Calculated properties

HSEsol gives La2NiPtGe4 in Amm2 (1 + 1 superlattice) a theoretical band gap of 0.0 eV.